formula; symmetry; system; method; remark; result
zinc-blende SiGe; -; Pt_{Si} center, an ordered alloy, charge +1, spin 1/2, about C3v symmetry, nucleus: Ge with 4 Si at 2.40 Å, 6.01 Å from the atom with the most spin, mean of 3 alike; PBEsol on HSE06 geometries; sensitive to the k-mesh; integrated spin magnetization in the atom's Voronoi volume 0.026 electrons
cubic C; Fd-3m; Co substituting for C at the 90° Shockley partial, Burgers vector 1/6⟨112⟩, line along ⟨110⟩, glide plane (111), core structure: glide set, with the double-period reconstruction, one defect per 10.1 Å of line; DFT-r2SCAN; this method missed its lab check in Si; "binding energy to the dislocation in charge state 0 (positive = attractive) 2.97 eV; binding energy to the dislocation in charge state +1 (positive = attractive) 2.01 eV; binding energy to the dislocation in charge state -1 (positive = attractive) 3.72 eV; binding energy to the dislocation in charge state -2 (positive = attractive) 5.37 eV"
alpha-AlF3(11-20); -; reaction Al(PMe3)* + PMe3(g) → Al(PMe3)2* at a top Al atom (originally bonded to 5 F), 1.39 nm² supercell; ωB97M-V//r2SCAN+rVV10; "not checked against measurements; a state may be metastable"; reaction energy of the ligand's uptake -0.15 eV
Ge(111) with a monolayer of H (one on each outermost Ge atom); -; etch step (*Ge)GeH2Cl → *GeCl + GeH2(g) (GeH2 leaving), cell area 1.25 nm²; r2SCAN+rVV10; its k-points omit Γ, so the gap may be too wide; "highest occupied level of the slab relative to the vacuum level before reaction -4.93 eV; vacuum-referenced lowest unoccupied eigenvalue of the slab prior to the step -3.44 eV; position of the slab's highest occupied electronic level after the step and loss of any gaseous product (vacuum level set to zero) -4.99 eV; lowest unoccupied eigenvalue of the reacted slab, referenced to the vacuum level, with no gas-phase products present -3.50 eV"
reaction HfHCp(NH)Cl* → HfH(NH)Cl* + (Cp)* on Hf/N-terminated HfN(100); -; -; rev-vdW-DF2; this method puts whole depositions too far uphill; ΔE_rxn (species adsorbed separately) 0.45 eV
wurtzite AlN; P63mc; C on N's site next to Ca on Al's site, charge +4, C1 symmetry; RPBE at r2SCAN's lattice; -; C-N bond distance at the defect site 1.183 Å
CH2CHNCCH2 adsorbate on the Co/Si-terminated CoSi2(110) facet; -; -; detailed balance with unit sticking on r2SCAN+rVV10//rev-vdW-DF2; "the same calculation in rev-vdW-DF2 missed its lab check on binding energies; the surface itself rearranges"; "log₁₀ of the desorption rate coefficient in s⁻¹ at 200 °C -15.2; log₁₀ of the desorption rate coefficient in s⁻¹ at 300 °C -8.9; log₁₀ of the desorption rate coefficient in s⁻¹ at 400 °C -4.6"
a free-standing (011) film of 8 cation layers cut from polar orthorhombic (Pca21) Hf0.5Zr0.5O2; -; polar axis c, Hf and Zr in alternate planes, 1×2 cell, with 1 × (OH⁻ added on the positive face and H⁺ added on the negative face) per 75 Å² cell; r2SCAN+rVV10; not checked against measurements; "average M–(μ_2-OH) bond length at the P− surface 2.21 Å; mean net charge from Bader analysis of OH with 2 cation neighbours on the polarisation's negative face -0.71 e"